Calculated properties

## barium zinc silicide BaZn2Si (space group Cmcm)
hybrid DFT (HSE06) results
remark: without LO-TO splitting
highest optical phonon frequency at Γ: 274 cm^-1